Calculated properties

LiMgLa2Rh2Si4 (C222) was studied in HSE06 hybrid DFT, where its density of states within about 0.2 eV of the Fermi energy equals 0.462 states/eV per atom.

CoCu (P-3m1) (at 15 GPa) was studied in LDA+SOC, where its magnetization M equals 0.71 μ_B/atom.

NiPtSi2Ti2 (#160) was studied in SCAN+rVV10, where its mean atomic volume equals 15.3 Å³ per atom.

Within DFT (PBEsol), FeNiPd2 (#123) is found to have a density of states within about 0.2 eV of the Fermi energy of 0.839 states/eV per atom, a near-EF spin polarization of -64.34 %, a G_VRH of 87.42 GPa, a Young's modulus (Voigt–Reuss–Hill average) of 229.4 GPa, a C11 of 284.1 GPa and a C12 of 160.2 GPa.